Simulation summary

Ti5Ru4Ga (P4/mmm), (110) surface, 4.3 Å film by r²SCAN => surface energy γ 2.28 J m⁻²